Calculated properties

amorphous SiO2 with 4.1 OH per nm², etch step (*O)3SiF + HBr(g) → (*O)2SiBrF + *OH (HBr breaking the Si-O back bond), at the Si that starts bonded to F at 1.58, O at 1.60, O at 1.61 and O at 1.63 Å, whose 1.63 Å bond breaks, 1.45 nm² cell | r²SCAN+rVV10 (remark: one patch of a glass that a learned potential made; one site of one small amorphous model; the reference surface relaxed to a lower form; the surface is metastable, as it has a lower form) | Si-Br distance at the transition state (a bond that the reaction forms): 2.36 Å | O-H distance at the transition state (a bond that the reaction forms): 0.97 Å | Br-H distance at the transition state (a bond that the reaction breaks): 2.37 Å | Si-O distance at the transition state (a bond that the reaction breaks): 2.09 Å